{"formula": "AgCl6K2Y", "sg": "P21/c", "xc": "r2SCAN+rVV10", "me* (DOS) [m₀]": 1.7, "effective density of states for electrons at T = 300 K [cm⁻³]": 5.5e+19, "energy distance from the lowest conduction band to the next [eV]": 0.00, "mh* [m₀]": 2.7, "hole DOS mass mdh [m₀]": 7.3, "300 K effective density of valence-band states NV [cm⁻³]": 5e+20}
{"formula": "BiO7Pr3", "sg": "Cmcm", "xc": "r2SCAN", "me* (DOS) [m₀]": 0.70, "effective density of states for electrons at T = 300 K [cm⁻³]": 1.5e+19, "energy distance from the lowest conduction band to the next [eV]": 1.02, "mh* [m₀]": 2.0, "hole DOS mass mdh [m₀]": 2.8, "300 K effective density of valence-band states NV [cm⁻³]": 1.1e+20}
{"formula": "CsFH3O3P", "sg": "P21/c", "xc": "r2SCAN+rVV10", "me* (DOS) [m₀]": 2.0, "effective density of states for electrons at T = 300 K [cm⁻³]": 7.3e+19, "energy distance from the lowest conduction band to the next [eV]": 0.00, "mh* [m₀]": 15, "hole DOS mass mdh [m₀]": 15, "300 K effective density of valence-band states NV [cm⁻³]": 1.4e+21}
{"formula": "BeS", "sg": "R3m", "xc": "r2SCAN", "me* (DOS) [m₀]": 0.95, "effective density of states for electrons at T = 300 K [cm⁻³]": 2.3e+19, "energy distance from the lowest conduction band to the next [eV]": 0.08, "mh* [m₀]": 1.3, "hole DOS mass mdh [m₀]": 1.8, "300 K effective density of valence-band states NV [cm⁻³]": 6.3e+19}
{"formula": "Ca2MnO6Ta", "sg": "P21/c", "xc": "r2SCAN+U", "me* (DOS) [m₀]": 0.72, "effective density of states for electrons at T = 300 K [cm⁻³]": 1.5e+19, "energy distance to the next-lowest conduction band with the same spin orientation [eV]": 0.25, "mh* [m₀]": 0.95, "hole DOS mass mdh [m₀]": 2.8, "300 K effective density of valence-band states NV [cm⁻³]": 1.2e+20}
{"formula": "BCeMoO6", "sg": "P21/c", "xc": "r2SCAN+U", "me* (DOS) [m₀]": 6.2, "effective density of states for electrons at T = 300 K [cm⁻³]": 3.9e+20, "energy distance to the next-lowest conduction band with the same spin orientation [eV]": 0.00, "energy of the opposite-spin conduction band minimum above the CBM [eV]": 0.04, "hole DOS mass mdh [m₀]": 26, "300 K effective density of valence-band states NV [cm⁻³]": 3.3e+21}
{"formula": "C3H6KNO5", "sg": "P21/c", "xc": "r2SCAN+rVV10", "me* (DOS) [m₀]": 3.6, "effective density of states for electrons at T = 300 K [cm⁻³]": 1.7e+20, "energy distance from the lowest conduction band to the next [eV]": 0.00, "mh* [m₀]": 6.2, "hole DOS mass mdh [m₀]": 15, "300 K effective density of valence-band states NV [cm⁻³]": 1.5e+21}
{"formula": "Cs5FeO5RbZn", "sg": "Cm", "xc": "r2SCAN+U", "me* (DOS) [m₀]": 0.28, "effective density of states for electrons at T = 300 K [cm⁻³]": 3.6e+18, "energy distance to the next-lowest conduction band with the same spin orientation [eV]": 1.33, "energy of the opposite-spin conduction band minimum above the CBM [eV]": 0.27, "mh* [m₀]": 35, "hole DOS mass mdh [m₀]": 12}
{"formula": "O8Se2SrZn", "sg": "R-3", "xc": "r2SCAN", "me* (DOS) [m₀]": 0.47, "effective density of states for electrons at T = 300 K [cm⁻³]": 8.2e+18, "energy distance from the lowest conduction band to the next [eV]": 1.45, "mh* [m₀]": 5.7, "hole DOS mass mdh [m₀]": 21, "300 K effective density of valence-band states NV [cm⁻³]": 2.4e+21}
{"formula": "Cl4FGaK2", "sg": "P4/mmm", "xc": "r2SCAN+rVV10", "me* (DOS) [m₀]": 0.57, "effective density of states for electrons at T = 300 K [cm⁻³]": 1.1e+19, "energy distance from the lowest conduction band to the next [eV]": 2.92, "mh* [m₀]": 1.6, "hole DOS mass mdh [m₀]": 2.1, "300 K effective density of valence-band states NV [cm⁻³]": 7.6e+19}
{"formula": "Cr5O12", "sg": "Pbcn", "xc": "r2SCAN+U", "me* (DOS) [m₀]": 7.2, "effective density of states for electrons at T = 300 K [cm⁻³]": 4.8e+20, "energy distance to the next-lowest conduction band with the same spin orientation [eV]": 0.00, "mh* [m₀]": 24, "hole DOS mass mdh [m₀]": 12, "300 K effective density of valence-band states NV [cm⁻³]": 1.1e+21}
{"formula": "Ag2Nb4O19Se4", "sg": "P-1", "xc": "r2SCAN", "me* (DOS) [m₀]": 1.5, "effective density of states for electrons at T = 300 K [cm⁻³]": 4.8e+19, "energy distance from the lowest conduction band to the next [eV]": 0.26, "mh* [m₀]": 11, "hole DOS mass mdh [m₀]": 6.6, "300 K effective density of valence-band states NV [cm⁻³]": 4.3e+20}
{"formula": "K2SiZn", "sg": "Cmcm", "xc": "r2SCAN", "me* (DOS) [m₀]": 1.2, "effective density of states for electrons at T = 300 K [cm⁻³]": 3.2e+19, "energy distance from the lowest conduction band to the next [eV]": 0.62, "mh* [m₀]": 1.1, "hole DOS mass mdh [m₀]": 1.2, "300 K effective density of valence-band states NV [cm⁻³]": 3.3e+19}
{"formula": "K2Li14O14Pb3", "sg": "Immm", "xc": "r2SCAN", "me* (DOS) [m₀]": 0.59, "effective density of states for electrons at T = 300 K [cm⁻³]": 1.1e+19, "energy distance from the lowest conduction band to the next [eV]": 1.06, "mh* [m₀]": 4.0, "hole DOS mass mdh [m₀]": 6.3, "300 K effective density of valence-band states NV [cm⁻³]": 3.9e+20}
{"formula": "Ca2NiTeO6", "sg": "P21/c", "xc": "r2SCAN+U", "me* (DOS) [m₀]": 0.55, "effective density of states for electrons at T = 300 K [cm⁻³]": 1e+19, "energy distance to the next-lowest conduction band with the same spin orientation [eV]": 0.10, "mh* [m₀]": 2.6, "hole DOS mass mdh [m₀]": 3.7, "300 K effective density of valence-band states NV [cm⁻³]": 1.8e+20}
{"formula": "C13H16N4O4S", "sg": "P-1", "xc": "r2SCAN+rVV10", "me* (DOS) [m₀]": 10, "effective density of states for electrons at T = 300 K [cm⁻³]": 8.1e+20, "energy distance from the lowest conduction band to the next [eV]": 0.02, "mh* [m₀]": 7.4, "hole DOS mass mdh [m₀]": 5.4, "300 K effective density of valence-band states NV [cm⁻³]": 3.1e+20}
{"formula": "AgBaP", "sg": "P213", "xc": "r2SCAN+rVV10", "me* (DOS) [m₀]": 2.0, "effective density of states for electrons at T = 300 K [cm⁻³]": 7.3e+19, "energy distance from the lowest conduction band to the next [eV]": 0.00, "mh* [m₀]": 0.94, "hole DOS mass mdh [m₀]": 4.6, "300 K effective density of valence-band states NV [cm⁻³]": 2.5e+20}
{"formula": "Br6Cs2NaSm", "sg": "Fm-3m", "xc": "r2SCAN+rVV10", "me* (DOS) [m₀]": 3.8, "effective density of states for electrons at T = 300 K [cm⁻³]": 1.9e+20, "energy distance from the lowest conduction band to the next [eV]": 0.00, "mh* [m₀]": 1.9, "hole DOS mass mdh [m₀]": 7.2, "300 K effective density of valence-band states NV [cm⁻³]": 4.8e+20}
{"formula": "Br4Cl2PaTl2", "sg": "C2/m", "xc": "r2SCAN+rVV10", "me* (DOS) [m₀]": 4.3, "effective density of states for electrons at T = 300 K [cm⁻³]": 2.3e+20, "energy distance to the next-lowest conduction band with the same spin orientation [eV]": 0.01, "energy of the opposite-spin conduction band minimum above the CBM [eV]": 0.20, "hole DOS mass mdh [m₀]": 11, "300 K effective density of valence-band states NV [cm⁻³]": 9.3e+20}
{"formula": "Cl8KTl2W", "sg": "P2/m", "xc": "r2SCAN+U+rVV10", "me* (DOS) [m₀]": 3.8, "effective density of states for electrons at T = 300 K [cm⁻³]": 1.9e+20, "energy distance to the next-lowest conduction band with the same spin orientation [eV]": 0.15, "mh* [m₀]": 1.1, "hole DOS mass mdh [m₀]": 1.6, "300 K effective density of valence-band states NV [cm⁻³]": 5.3e+19}
{"formula": "B2Cl8CsTl", "sg": "R-3", "xc": "r2SCAN+rVV10", "me* (DOS) [m₀]": 1.1, "effective density of states for electrons at T = 300 K [cm⁻³]": 2.8e+19, "energy distance from the lowest conduction band to the next [eV]": 0.27, "mh* [m₀]": 4.9, "hole DOS mass mdh [m₀]": 10, "300 K effective density of valence-band states NV [cm⁻³]": 8.2e+20}
{"formula": "Rb3Sr2Te6U", "sg": "C2/m", "xc": "r2SCAN+rVV10", "me* (DOS) [m₀]": 4.9, "effective density of states for electrons at T = 300 K [cm⁻³]": 2.7e+20, "energy distance to the next-lowest conduction band with the same spin orientation [eV]": 0.00, "mh* [m₀]": 3.9, "hole DOS mass mdh [m₀]": 5.5, "300 K effective density of valence-band states NV [cm⁻³]": 3.2e+20}
{"formula": "Li4Ca2ThAs4", "sg": "Immm", "xc": "r2SCAN", "me* (DOS) [m₀]": 0.80, "effective density of states for electrons at T = 300 K [cm⁻³]": 1.8e+19, "energy distance from the lowest conduction band to the next [eV]": 1.16, "mh* [m₀]": 0.41, "hole DOS mass mdh [m₀]": 0.85, "300 K effective density of valence-band states NV [cm⁻³]": 2e+19}
{"formula": "BaSe4Y2", "sg": "Cmcm", "xc": "r2SCAN+rVV10", "me* (DOS) [m₀]": 0.55, "effective density of states for electrons at T = 300 K [cm⁻³]": 1e+19, "energy distance from the lowest conduction band to the next [eV]": 0.18, "mh* [m₀]": 1.1, "hole DOS mass mdh [m₀]": 1.7, "300 K effective density of valence-band states NV [cm⁻³]": 5.6e+19}
{"formula": "KNi2Se3", "sg": "R-3m", "xc": "r2SCAN", "me* (DOS) [m₀]": 0.82, "effective density of states for electrons at T = 300 K [cm⁻³]": 1.9e+19, "energy distance from the lowest conduction band to the next [eV]": 0.30, "mh* [m₀]": 1.6, "hole DOS mass mdh [m₀]": 6.6, "300 K effective density of valence-band states NV [cm⁻³]": 4.3e+20}
{"formula": "C12H28O4P2S4", "sg": "P-1", "xc": "r2SCAN+rVV10", "me* (DOS) [m₀]": 17, "effective density of states for electrons at T = 300 K [cm⁻³]": 1.7e+21, "energy distance from the lowest conduction band to the next [eV]": 1.21, "hole DOS mass mdh [m₀]": 20, "300 K effective density of valence-band states NV [cm⁻³]": 2.2e+21, "energy offset between the first and second valence bands [eV]": 0.36}
{"formula": "GeMgO4Zn", "sg": "P4122", "xc": "r2SCAN", "me* (DOS) [m₀]": 0.31, "effective density of states for electrons at T = 300 K [cm⁻³]": 4.4e+18, "energy distance from the lowest conduction band to the next [eV]": 2.18, "mh* [m₀]": 1.8, "hole DOS mass mdh [m₀]": 3.9, "300 K effective density of valence-band states NV [cm⁻³]": 1.9e+20}
{"formula": "FeH6N2O4P", "sg": "P21/c", "xc": "r2SCAN+U", "me* (DOS) [m₀]": 31, "effective density of states for electrons at T = 300 K [cm⁻³]": 4.4e+21, "energy distance to the next-lowest conduction band with the same spin orientation [eV]": 0.00, "mh* [m₀]": 11, "hole DOS mass mdh [m₀]": 11, "300 K effective density of valence-band states NV [cm⁻³]": 9.7e+20}
{"formula": "C17H14Cu2I2NP", "sg": "P-1", "xc": "r2SCAN+rVV10", "me* (DOS) [m₀]": 3.7, "effective density of states for electrons at T = 300 K [cm⁻³]": 1.8e+20, "energy distance from the lowest conduction band to the next [eV]": 0.13, "mh* [m₀]": 7.9, "hole DOS mass mdh [m₀]": 8.8, "300 K effective density of valence-band states NV [cm⁻³]": 6.5e+20}
{"formula": "CsTa(AsO4)2", "sg": "C2/m", "xc": "r2SCAN", "me* (DOS) [m₀]": 2.0, "effective density of states for electrons at T = 300 K [cm⁻³]": 7.1e+19, "energy distance from the lowest conduction band to the next [eV]": 0.71, "mh* [m₀]": 6.7, "hole DOS mass mdh [m₀]": 9.6, "300 K effective density of valence-band states NV [cm⁻³]": 7.5e+20}
{"formula": "rhombohedral FOPr", "xc": "r2SCAN", "me* (DOS) [m₀]": 4.7, "effective density of states for electrons at T = 300 K [cm⁻³]": 2.5e+20, "energy distance from the lowest conduction band to the next [eV]": 1.39, "mh* [m₀]": 2.6, "hole DOS mass mdh [m₀]": 7.9, "300 K effective density of valence-band states NV [cm⁻³]": 5.6e+20}
{"formula": "YSiS3", "sg": "P21/c", "xc": "r2SCAN", "me* (DOS) [m₀]": 3.5, "effective density of states for electrons at T = 300 K [cm⁻³]": 1.6e+20, "energy distance from the lowest conduction band to the next [eV]": 0.00, "mh* [m₀]": 1.2, "hole DOS mass mdh [m₀]": 1.4, "300 K effective density of valence-band states NV [cm⁻³]": 4.2e+19}